Relaxed structures from a DFT study of interstitial H near the interface of amorphous SiO2 on monolayer MoS2

They can include metastable forms and reference structures, such as a clean host or a free molecule. Learned potentials proposed many of the starting structures, and made any amorphous part.

A periodic cell (H9Mo16O86S32Si41, charge +1), relaxed in HSE06+D3(BJ):
184
Lattice="12.6898 0 0 0 10.9897 0 0 0 22.2049" pbc="T T T"
S 0.73 0.167 1.48
S 3.902 0.171 1.471
S 7.078 0.17 1.472
S 10.255 0.163 1.478
S 2.317 2.923 1.475
S 5.497 2.917 1.473
S 8.672 2.914 1.476
S 11.841 2.918 1.475
S 0.738 5.668 1.484
S 3.905 5.658 1.48
S 7.082 5.654 1.484
S 10.266 5.659 1.489
S 2.328 8.407 1.513
S 5.495 8.408 1.477
S 8.675 8.415 1.478
S 11.833 8.406 1.49
Mo 0.737 1.999 3.013
Mo 3.908 2.004 3.005
Mo 7.082 1.999 3.011
Mo 10.255 1.998 3.013
Mo 2.323 4.748 3.022
Mo 5.492 4.744 3.015
Mo 8.675 4.741 3.017
Mo 11.844 4.748 3.018
Mo 0.73 7.492 3.028
Mo 3.914 7.484 3.019
Mo 7.091 7.493 3.007
Mo 10.251 7.493 3.022
Mo 5.49 10.249 3.008
Mo 8.66 10.239 3.01
Mo 11.84 10.24 3.023
Mo 2.321 10.253 3.019
S 3.906 0.186 4.541
S 7.075 0.169 4.548
S 10.237 0.16 4.538
S 5.494 2.912 4.549
S 11.845 2.921 4.536
S 7.085 5.661 4.548
S 5.505 8.405 4.529
S 8.66 8.409 4.55
S 0.736 0.173 4.558
S 2.324 2.912 4.551
S 8.67 2.909 4.553
S 0.734 5.661 4.564
S 3.911 5.656 4.558
S 10.253 5.657 4.555
S 2.326 8.414 4.556
S 11.834 8.409 4.564
H 4.837 9.079 6.572
H 10.584 0.803 7.128
O 11.413 1.278 7.085
H 11.774 6.572 7.151
O 4.603 9.757 7.213
O 11.013 3.896 7.7
H 10.23 8.275 7.684
O 9.655 9.053 7.691
O 11.085 6.568 7.819
Si 11.783 2.513 8.035
O 0.716 2.721 7.957
O 7.168 9.781 7.988
Si 5.627 10.059 8.406
Si 10.869 5.191 8.658
Si 8.405 9.022 8.699
O 5.372 0.595 8.875
O 3.156 2.073 8.958
O 8.032 7.51 9.144
Si 1.594 2.264 9.248
O 9.371 5.252 9.276
O 5.54 3.099 9.534
O 6.643 5.359 9.534
Si 4.612 1.789 9.615
O 11.425 2.161 9.6
O 5.373 9.082 9.667
O 0.952 0.84 9.757
O 11.985 5.049 9.823
Si 8.063 6.062 9.79
O 8.726 9.794 10.081
Si 5.56 4.483 10.342
O 4.093 5.125 10.341
Si 12.164 0.979 10.429
O 1.324 3.376 10.421
O 11.194 10.677 10.41
O 1.649 5.966 10.501
Si 0.587 4.776 10.741
O 3.61 7.615 10.884
Si 4.526 8.904 11.003
Si 9.693 10.632 11.017
O 9.101 1.167 11.137
Si 3.12 6.128 11.133
O 4.461 1.558 11.215
O 3.526 10.147 11.251
O 8.159 5.993 11.428
O 5.915 4.35 11.942
O 12.453 1.364 11.981
O 10.583 5.99 12.086
Si 3.771 0.461 12.171
O 9.252 3.585 12.209
O 5.574 8.795 12.241
O 0.167 4.891 12.329
Si 9.229 5.193 12.286
Si 8.679 2.065 12.402
O 0.794 9.985 12.542
O 9.71 10.002 12.517
O 7.07 2.163 12.554
O 2.378 1.073 12.694
O 3.084 5.833 12.735
O 12.575 7.524 12.846
Si 0.852 0.587 12.886
Si 11.943 6.061 12.961
Si 6.098 3.299 13.133
O 4.762 0.008 13.374
Si 0.749 8.706 13.518
Si 5.822 9.776 13.505
O 7.32 10.352 13.544
O 9.17 1.256 13.729
O 4.753 2.764 13.827
O 2.25 8.135 13.755
Si 8.89 10.629 13.774
O 8.859 5.423 13.937
Si 2.776 6.64 14.1
H 8.004 4.87 14.213
O 0.436 0.813 14.419
O 6.92 4.011 14.432
O 11.397 5.867 14.485
O 5.61 8.936 14.852
O 0.104 9.222 14.919
O 1.592 5.947 14.99
O 4.151 6.725 14.958
O 9.391 9.973 15.141
Si 9.949 5.963 15.156
Si 4.077 2.819 15.305
O 2.83 3.799 15.278
O 9.308 7.379 15.502
Si 0.294 10.691 15.582
O 3.615 1.374 15.816
Si 4.853 7.898 15.817
Si 6.758 3.657 16.064
Si 1.807 4.755 16.074
O 5.198 3.431 16.314
O 9.894 4.898 16.341
Si 9.252 8.828 16.257
O 7.602 2.329 16.433
O 1.647 10.697 16.45
O 11.756 0.154 16.479
O 0.514 3.867 16.521
O 3.733 8.703 16.653
O 7.389 4.887 16.896
O 5.948 7.33 16.884
Si 2.69 0.795 17.012
O 7.863 9.068 17.063
O 10.522 8.805 17.225
O 2.439 5.351 17.441
O 9.607 1.046 17.561
Si 8.869 4.831 17.609
O 1.9 1.992 17.745
Si 11.164 0.756 17.844
Si 8.369 2.013 17.852
Si 0.609 2.971 17.899
Si 6.688 8.337 17.938
O 3.64 0.012 18.048
Si 3.879 9.401 18.111
O 11.971 2.113 18.204
O 8.961 3.432 18.388
O 9.235 6.061 18.538
O 5.468 9.259 18.521
O 12.683 8.435 18.66
Si 11.169 9.002 18.7
H 6.811 0.677 18.815
O 7.348 1.456 18.959
Si 2.075 5.17 19.032
O 2.745 8.745 19.041
O 11.249 10.604 18.992
O 0.938 3.995 19.103
O 7.445 7.739 19.225
O 1.498 6.539 19.62
Si 1.321 8.139 19.566
Si 8.907 7.174 19.677
O 10.132 8.241 19.693
H 3.704 3.895 19.901
O 3.387 4.797 19.89
O 0.955 8.794 20.982
O 8.82 6.537 21.137
H 7.996 6.187 21.483
H 1.58 8.72 21.712

A periodic cell (H9Mo16O86S32Si41, net moment 1 μB), relaxed in HSE06+D3(BJ):
184
Lattice="12.6898 0 0 0 10.9897 0 0 0 22.2049" pbc="T T T"
S 10.332 0.047 1.523
S 0.811 0.054 1.531
S 3.982 0.056 1.526
S 7.155 0.054 1.525
S 2.398 2.808 1.526
S 5.575 2.802 1.526
S 8.748 2.796 1.524
S 11.919 2.801 1.522
S 3.985 5.545 1.531
S 7.159 5.54 1.531
S 10.337 5.546 1.528
S 0.817 5.553 1.529
S 5.573 8.294 1.529
S 8.75 8.302 1.528
S 11.91 8.291 1.535
S 2.408 8.294 1.562
Mo 0.816 1.886 3.062
Mo 3.987 1.889 3.058
Mo 7.161 1.884 3.063
Mo 10.333 1.881 3.061
Mo 2.401 4.633 3.07
Mo 5.571 4.629 3.067
Mo 8.752 4.625 3.062
Mo 11.92 4.635 3.06
Mo 0.808 7.378 3.073
Mo 3.993 7.371 3.071
Mo 7.169 7.377 3.057
Mo 10.328 7.377 3.067
Mo 2.4 10.137 3.073
Mo 5.57 10.133 3.063
Mo 8.741 10.124 3.061
Mo 11.916 10.125 3.067
S 10.32 0.045 4.587
S 0.809 0.06 4.607
S 3.985 0.07 4.597
S 7.157 0.055 4.601
S 2.401 2.799 4.602
S 5.573 2.798 4.602
S 8.751 2.795 4.602
S 11.921 2.809 4.581
S 0.808 5.546 4.609
S 3.989 5.542 4.609
S 7.166 5.545 4.597
S 10.33 5.542 4.597
S 2.401 8.298 4.606
S 5.585 8.289 4.585
S 8.741 8.293 4.6
S 11.911 8.294 4.608
H 4.912 8.867 6.726
O 11.166 1.386 7.097
H 11.882 6.713 7.26
O 4.629 9.586 7.297
H 10.799 0.579 7.46
O 11.003 3.972 7.676
H 10.228 8.31 7.705
O 9.687 9.115 7.736
O 11.083 6.649 7.787
O 0.657 2.737 7.911
Si 11.718 2.57 8.035
O 7.198 9.851 7.995
Si 5.655 10.097 8.426
Si 10.866 5.271 8.637
O 5.303 0.656 8.706
Si 8.418 9.075 8.73
O 3.117 2.14 8.869
O 8.014 7.564 9.135
Si 1.562 2.328 9.203
O 9.368 5.332 9.224
Si 4.578 1.833 9.515
O 5.52 3.131 9.452
O 6.659 5.385 9.497
O 11.413 2.228 9.608
O 0.935 0.907 9.743
O 12.018 5.135 9.759
Si 8.065 6.111 9.801
O 5.494 9.27 9.799
O 8.744 9.839 10.112
Si 5.567 4.503 10.292
O 4.095 5.145 10.265
Si 12.159 1.055 10.443
O 1.317 3.451 10.362
O 1.679 6.037 10.437
O 11.201 10.744 10.411
Si 0.601 4.863 10.705
O 3.689 7.645 10.737
Si 4.544 8.946 11.039
Si 9.703 10.7 11.041
O 9.128 1.233 11.133
O 4.423 1.543 11.099
Si 3.158 6.181 11.056
O 3.487 10.141 11.287
O 8.152 6.06 11.417
O 5.887 4.353 11.88
O 12.464 1.446 11.984
O 10.588 5.971 11.999
Si 3.766 0.501 12.133
O 9.176 3.656 12.193
O 0.203 4.988 12.286
O 5.504 8.771 12.335
O 7.012 2.146 12.427
Si 8.631 2.142 12.378
Si 9.179 5.277 12.374
O 0.78 10.057 12.51
O 9.73 10.083 12.543
O 2.384 1.131 12.665
O 3.132 5.931 12.664
O 12.551 7.605 12.743
Si 0.861 0.649 12.876
Si 11.911 6.132 12.903
Si 6.091 3.301 13.079
O 4.787 0.081 13.32
Si 0.721 8.756 13.462
Si 5.804 9.825 13.531
O 7.319 10.343 13.533
O 9.094 1.328 13.719
O 4.7 2.781 13.73
O 2.227 8.191 13.701
Si 8.872 10.7 13.785
O 8.911 5.589 13.923
Si 2.797 6.71 14.04
O 6.909 3.914 14.345
O 0.456 0.862 14.413
O 11.44 6.013 14.45
H 11.263 2.999 14.526
O 1.636 5.982 14.927
O 4.167 6.817 14.907
O 5.549 9.084 14.93
O 0.092 9.27 14.877
Si 9.94 6.054 15.072
Si 4.116 2.844 15.244
O 9.377 10.087 15.171
O 2.865 3.826 15.258
O 9.353 7.485 15.525
Si 0.315 10.724 15.562
O 3.637 1.397 15.762
Si 4.844 7.953 15.83
Si 6.815 3.677 15.943
Si 1.845 4.802 16.019
O 5.247 3.427 16.254
O 9.969 5.029 16.316
Si 9.264 8.91 16.265
O 7.65 2.356 16.399
O 1.688 10.705 16.401
O 11.817 0.205 16.502
O 0.556 3.922 16.495
O 3.695 8.672 16.71
O 7.419 4.91 16.808
O 5.959 7.389 16.877
Si 2.719 0.821 16.956
O 7.873 9.137 17.088
O 10.531 8.929 17.246
O 2.476 5.425 17.379
Si 8.896 4.91 17.519
O 9.656 1.112 17.567
O 1.923 2.013 17.69
Si 8.417 2.097 17.814
Si 11.206 0.82 17.853
Si 0.659 3.02 17.863
Si 6.695 8.394 17.938
O 3.659 0.048 18.01
Si 3.874 9.437 18.126
O 12.019 2.178 18.207
O 9.016 3.519 18.326
O 9.197 6.129 18.503
O 5.462 9.296 18.532
O 12.682 8.5 18.711
Si 11.169 9.082 18.719
H 6.833 0.808 18.766
O 7.407 1.552 18.948
Si 2.133 5.238 18.967
O 11.284 10.683 19.023
O 1.028 4.039 19.065
O 2.738 8.84 19.1
O 7.435 7.801 19.243
H 3.989 4.142 19.565
O 1.524 6.582 19.585
Si 1.326 8.181 19.59
Si 8.906 7.226 19.652
O 10.124 8.305 19.696
O 3.472 4.909 19.808
O 0.971 8.756 21.049
O 8.844 6.584 21.122
H 8.055 6.117 21.403
H 1.632 8.67 21.744

A periodic cell (H9Mo16O86S32Si41, charge -1), relaxed in HSE06+D3(BJ):
184
Lattice="12.6898 0 0 0 10.9897 0 0 0 22.2049" pbc="T T T"
S 0.749 0.005 1.542
S 3.92 0.007 1.542
S 7.092 0.005 1.542
S 8.684 2.747 1.539
S 2.337 2.758 1.539
S 5.512 2.753 1.543
S 11.855 2.753 1.534
S 0.753 5.504 1.542
S 3.923 5.496 1.545
S 7.095 5.492 1.546
S 10.273 5.499 1.542
S 5.511 8.246 1.544
S 11.846 8.242 1.547
S 8.687 8.255 1.545
S 10.266 10.988 1.536
S 2.344 8.247 1.569
Mo 0.753 1.838 3.074
Mo 3.923 1.84 3.075
Mo 7.098 1.836 3.08
Mo 10.27 1.832 3.074
Mo 2.337 4.585 3.082
Mo 5.508 4.581 3.083
Mo 8.688 4.577 3.076
Mo 11.856 4.587 3.073
Mo 0.745 7.33 3.084
Mo 3.929 7.323 3.084
Mo 7.105 7.329 3.073
Mo 10.264 7.329 3.082
Mo 2.337 10.088 3.086
Mo 5.506 10.083 3.081
Mo 8.678 10.076 3.079
Mo 11.852 10.077 3.077
S 0.745 0.011 4.62
S 3.921 0.018 4.615
S 7.093 0.006 4.618
S 5.51 2.749 4.619
S 8.689 2.747 4.617
S 2.337 2.751 4.616
S 11.858 2.759 4.592
S 0.746 5.497 4.621
S 3.924 5.494 4.622
S 7.103 5.496 4.613
S 10.266 5.493 4.612
S 2.337 8.249 4.619
S 5.521 8.239 4.601
S 8.679 8.245 4.618
S 11.849 8.249 4.619
S 10.26 10.987 4.602
H 4.941 8.773 6.882
O 11.069 1.357 7.108
O 4.715 9.585 7.337
H 12.04 6.829 7.418
H 10.822 0.518 7.502
O 11.059 3.945 7.604
O 11.132 6.636 7.656
H 10.274 8.307 7.68
O 0.669 2.615 7.793
O 9.764 9.13 7.751
Si 11.731 2.532 7.996
O 7.284 9.88 8.014
Si 10.932 5.268 8.544
Si 5.744 10.114 8.466
O 5.368 0.668 8.716
Si 8.489 9.07 8.745
O 3.156 2.097 8.761
Si 1.597 2.303 9.105
O 9.418 5.317 9.087
O 8.066 7.547 9.068
Si 4.588 1.84 9.493
O 5.544 3.129 9.454
O 6.743 5.36 9.504
O 11.469 2.234 9.583
O 12.103 5.194 9.627
O 0.977 0.897 9.707
Si 8.16 6.095 9.753
O 5.613 9.297 9.845
O 1.379 3.487 10.172
O 8.806 9.789 10.151
Si 5.632 4.5 10.301
O 4.171 5.15 10.276
O 1.773 6.056 10.313
Si 12.207 1.053 10.422
O 11.222 10.757 10.383
Si 0.668 4.897 10.62
O 3.774 7.644 10.646
Si 3.204 6.2 11.018
Si 4.601 8.934 11.033
O 9.138 1.221 11.14
O 4.356 1.56 11.067
Si 9.746 10.699 11.066
O 3.53 10.122 11.241
O 8.346 6.096 11.344
O 5.965 4.349 11.884
O 12.505 1.386 11.97
Si 3.766 0.477 12.104
O 9.085 3.654 12.233
O 0.345 4.918 12.156
O 10.745 5.706 12.165
O 6.983 2.085 12.41
Si 8.608 2.131 12.379
Si 9.244 5.275 12.414
O 5.5 8.736 12.366
O 0.749 9.944 12.526
O 3.198 6.009 12.636
O 9.787 10.112 12.581
O 2.377 1.028 12.686
O 0.172 7.33 12.848
Si 0.851 0.539 12.876
Si 6.114 3.275 13.072
Si 12.028 5.904 13.208
O 4.824 0.088 13.269
Si 0.795 8.635 13.5
Si 5.821 9.826 13.523
O 7.343 10.318 13.478
O 9.075 1.341 13.729
O 4.7 2.789 13.704
O 2.377 8.273 13.771
Si 8.875 10.714 13.794
O 8.765 5.709 13.887
Si 2.897 6.761 14.036
H 12.231 4.874 14.247
O 6.934 3.847 14.35
O 0.426 0.781 14.406
O 11.079 6.845 14.4
O 4.283 6.827 14.902
O 0.168 9.18 14.913
O 1.768 6.034 14.967
Si 9.709 6.389 15.019
O 5.567 9.152 14.956
Si 4.121 2.826 15.219
O 2.859 3.789 15.247
O 9.296 10.162 15.232
O 8.812 7.603 15.645
Si 0.336 10.642 15.558
O 3.667 1.367 15.733
Si 4.891 7.987 15.84
Si 6.816 3.648 15.947
Si 1.883 4.807 16.008
O 5.243 3.405 16.241
O 9.913 5.287 16.217
Si 9.05 9.024 16.343
O 7.645 2.331 16.424
O 1.705 10.701 16.406
O 11.831 0.09 16.513
O 0.577 3.949 16.496
O 3.71 8.663 16.721
O 7.396 4.886 16.815
Si 2.74 0.818 16.932
O 5.997 7.47 16.922
O 10.361 8.897 17.272
O 7.738 9.402 17.256
Si 8.913 4.993 17.432
O 2.529 5.376 17.395
O 9.696 1.111 17.529
O 1.969 2.033 17.655
Si 11.233 0.777 17.827
Si 8.511 2.155 17.787
Si 0.686 3.012 17.834
O 3.654 0.046 18.012
Si 6.635 8.481 18.033
Si 3.81 9.429 18.14
O 12.072 2.123 18.167
O 9.184 3.577 18.169
O 9.13 6.134 18.532
O 12.589 8.447 18.663
Si 11.086 9.058 18.703
O 5.348 9.254 18.678
H 7.022 0.924 18.91
O 7.565 1.704 19.024
Si 2.126 5.218 18.965
O 11.251 10.653 19.018
O 1.032 4.009 19.067
O 2.618 8.859 19.064
O 7.412 7.847 19.297
H 4.041 4.241 19.541
Si 1.232 8.152 19.544
O 1.476 6.56 19.551
Si 8.868 7.226 19.677
O 10.092 8.297 19.747
O 3.446 4.92 19.856
O 0.867 8.703 21.017
O 8.798 6.571 21.148
H 8.032 6.04 21.371
H 1.538 8.622 21.7

A periodic cell (H8Mo16O86S32Si41), relaxed in r2SCAN+rVV10:
183
Lattice="12.6898 0 0 0 10.9897 0 0 0 22.2049" pbc="T T T"
S 0.797 0.006 1.524
S 3.966 0.007 1.518
S 7.14 0.006 1.517
S 10.317 0 1.515
S 8.733 2.748 1.515
S 2.383 2.76 1.517
S 5.559 2.754 1.516
S 11.905 2.754 1.513
S 0.803 5.508 1.521
S 3.97 5.499 1.523
S 7.143 5.494 1.521
S 10.322 5.5 1.519
S 5.558 8.247 1.521
S 11.896 8.244 1.529
S 8.735 8.255 1.52
S 2.394 8.247 1.555
Mo 0.801 1.839 3.074
Mo 3.972 1.842 3.07
Mo 7.146 1.837 3.073
Mo 10.318 1.834 3.072
Mo 2.386 4.587 3.081
Mo 5.557 4.582 3.077
Mo 8.736 4.578 3.072
Mo 11.905 4.588 3.07
Mo 0.795 7.331 3.087
Mo 3.979 7.324 3.085
Mo 7.153 7.33 3.069
Mo 10.312 7.33 3.079
Mo 2.385 10.09 3.087
Mo 5.555 10.085 3.076
Mo 8.725 10.077 3.074
Mo 11.901 10.078 3.08
S 0.794 0.014 4.641
S 3.971 0.023 4.63
S 7.141 0.009 4.633
S 8.735 2.748 4.633
S 2.387 2.752 4.633
S 5.559 2.751 4.632
S 11.906 2.763 4.612
S 0.794 5.498 4.641
S 3.975 5.494 4.64
S 7.15 5.497 4.628
S 10.314 5.495 4.628
S 5.571 8.242 4.62
S 8.725 8.246 4.634
S 11.895 8.247 4.642
S 2.388 8.251 4.641
S 10.304 10.988 4.619
H 4.849 8.768 6.845
O 11.129 1.358 7.128
H 11.811 6.7 7.233
O 4.603 9.545 7.358
H 10.789 0.539 7.502
O 10.972 3.959 7.668
H 10.234 8.353 7.702
O 11.023 6.641 7.784
O 9.701 9.165 7.754
O 0.629 2.728 7.918
Si 11.688 2.558 8.047
O 7.192 9.858 8.002
Si 5.651 10.09 8.457
Si 10.827 5.256 8.636
O 5.283 0.653 8.701
Si 8.417 9.083 8.735
O 3.097 2.139 8.862
O 8.022 7.557 9.095
Si 1.543 2.329 9.211
O 9.329 5.298 9.233
O 5.505 3.134 9.435
Si 4.56 1.835 9.51
O 6.611 5.414 9.48
O 11.386 2.242 9.628
O 0.916 0.912 9.769
O 11.987 5.129 9.755
Si 8.034 6.112 9.787
O 5.53 9.294 9.857
O 8.724 9.815 10.141
O 4.046 5.129 10.25
Si 5.532 4.51 10.274
O 1.307 3.462 10.366
O 1.639 6.059 10.438
O 11.185 10.743 10.414
Si 12.133 1.064 10.46
Si 0.574 4.869 10.704
O 3.683 7.647 10.692
Si 3.13 6.191 11.038
O 9.108 1.228 11.135
O 4.407 1.554 11.098
Si 4.525 8.945 11.054
Si 9.689 10.694 11.055
O 3.463 10.144 11.285
O 8.114 6.077 11.406
O 5.864 4.362 11.863
O 12.424 1.468 12.004
O 10.558 5.978 11.993
Si 3.742 0.509 12.132
O 9.137 3.662 12.18
O 0.176 4.985 12.289
O 6.972 2.134 12.404
Si 8.597 2.143 12.372
Si 9.142 5.286 12.361
O 5.439 8.742 12.383
O 0.737 10.075 12.507
O 9.729 10.092 12.566
O 2.357 1.146 12.659
O 3.119 5.958 12.652
O 12.531 7.605 12.746
Si 0.832 0.667 12.885
Si 11.883 6.132 12.905
Si 6.052 3.295 13.055
O 4.764 0.089 13.324
Si 0.692 8.771 13.459
O 7.295 10.333 13.517
Si 5.773 9.824 13.55
O 9.055 1.341 13.726
O 4.649 2.783 13.695
O 2.213 8.228 13.688
Si 8.845 10.707 13.794
O 8.864 5.595 13.913
Si 2.774 6.74 14.028
O 6.871 3.9 14.327
O 0.446 0.876 14.43
O 11.403 6.003 14.452
O 1.59 6.015 14.895
O 4.135 6.836 14.916
O 0.054 9.276 14.878
O 5.531 9.11 14.969
Si 9.896 6.047 15.068
Si 4.052 2.847 15.208
O 2.811 3.848 15.214
O 9.337 10.097 15.188
O 9.311 7.481 15.53
Si 0.265 10.732 15.573
O 3.55 1.399 15.715
Si 6.76 3.67 15.928
Si 4.809 7.968 15.853
Si 1.793 4.825 15.984
O 5.186 3.417 16.228
O 9.914 5.003 16.301
Si 9.232 8.909 16.274
O 7.598 2.352 16.397
O 11.739 0.221 16.479
O 0.498 3.946 16.457
O 1.618 10.708 16.453
O 3.652 8.691 16.726
O 7.356 4.914 16.789
Si 2.664 0.844 16.948
O 5.917 7.397 16.909
O 7.848 9.14 17.112
O 10.514 8.927 17.24
O 2.432 5.447 17.345
Si 8.834 4.916 17.505
O 9.593 1.114 17.593
O 1.881 2.056 17.673
Si 11.153 0.833 17.846
Si 8.352 2.104 17.825
Si 0.601 3.052 17.834
O 3.636 0.093 17.994
Si 6.659 8.409 17.964
Si 3.843 9.479 18.133
O 11.965 2.2 18.182
O 8.944 3.534 18.335
O 9.141 6.163 18.458
O 5.432 9.335 18.541
O 12.659 8.505 18.701
Si 11.146 9.089 18.716
H 6.763 0.811 18.77
Si 2.099 5.253 18.938
O 7.328 1.565 18.953
O 0.959 4.082 19.032
O 11.261 10.693 19.017
O 2.708 8.901 19.123
O 7.392 7.819 19.279
H 3.931 4.098 19.506
O 1.537 6.608 19.58
Si 8.874 7.232 19.644
Si 1.304 8.205 19.591
O 10.096 8.312 19.695
O 3.438 4.879 19.764
O 8.845 6.55 21.101
O 0.913 8.766 21.05
H 8.063 6.063 21.377
H 1.575 8.704 21.75
